InLaAgSr [P4mm, No. 99], using the SrMgLaIn cell parameters by HSE06 => near-Fermi-level density of states (DOS, window half-width ≈ 0.2 eV) 0.643 states/eV per atom
GaSnSr2Si [Pm, No. 6] by r²SCAN+SOC => near-Fermi-level density of states (DOS, window half-width ≈ 0.2 eV) 0.390 states/eV per atom
T′-lanthanum cuprate, under biaxial strain of +1% in the (110) plane by OFR2 => near-Fermi-level density of states (DOS, window half-width ≈ 0.2 eV) 0.117 states/eV per atom
Tl3Pd2 [P-3m1, No. 164], under biaxial strain of -0.8% in the (10-10) plane by HSE06 => near-Fermi-level density of states (DOS, window half-width ≈ 0.2 eV) 0.239 states/eV per atom, energy relative to the unstrained structure 0.800 meV atom⁻¹, ⟨σ_∥⟩ (tension positive) -0.774 GPa
Ga2Al2As3Bi [R3m] by SCAN => near-Fermi-level density of states (DOS, window half-width ≈ 0.2 eV) 0.044 states/eV per atom
VNb2TaC4 [P3m1, No. 156], using the TaNb2SiC4 cell parameters by PBEsol => near-Fermi-level density of states (DOS, window half-width ≈ 0.2 eV) 0.408 states/eV per atom
Cu2Ta [P6_3/mmc, No. 194] by HISS+SOC => near-Fermi-level density of states (DOS, window half-width ≈ 0.2 eV) 0.469 states/eV per atom
PtMn2Ge [P4/mmm, No. 123], -3.6% strain applied along the [100] axis by WC => near-Fermi-level density of states (DOS, window half-width ≈ 0.2 eV) 0.780 states/eV per atom, avg. Fermi velocity v_F 2.583 10⁵ m/s, spin polarization near the Fermi level -46.38 %, maximum spin magnetic moment on a single atom 3.161 μ_B
Pd3Sc2Ca [P4/mmm, No. 123], using the CaSc2Ni3 cell parameters by LDA => near-Fermi-level density of states (DOS, window half-width ≈ 0.2 eV) 0.534 states/eV per atom
Al2Mo3Hf2Ta [C2, No. 5], using the TaNb2Mo3Al2 cell parameters by PBEsol => near-Fermi-level density of states (DOS, window half-width ≈ 0.2 eV) 1.042 states/eV per atom
AuRuO3 [Pmmm, No. 47] by BEEF-vdW => near-Fermi-level density of states (DOS, window half-width ≈ 0.2 eV) 0.424 states/eV per atom
AlAu2Zn [P4/mmm, No. 123], using the MgAu2Al cell parameters by LDA => near-Fermi-level density of states (DOS, window half-width ≈ 0.2 eV) 0.264 states/eV per atom, avg. Fermi velocity v_F 11.88 10⁵ m/s
CoRh2Mo3 [P-6m2, No. 187] by SCAN => near-Fermi-level density of states (DOS, window half-width ≈ 0.2 eV) 0.935 states/eV per atom, spin polarization near the Fermi level -5.66 %, maximum spin magnetic moment on a single atom 1.274 μ_B
MgPt2Sc3 [P4/mmm, No. 123] by MS1 => near-Fermi-level density of states (DOS, window half-width ≈ 0.2 eV) 0.551 states/eV per atom
Zr2LaCaO6 [R32, No. 155] by HSE06 => near-Fermi-level density of states (DOS, window half-width ≈ 0.2 eV) 0.295 states/eV per atom
AgMgBi [C2/m] by AM05 => near-Fermi-level density of states (DOS, window half-width ≈ 0.2 eV) 0.179 states/eV per atom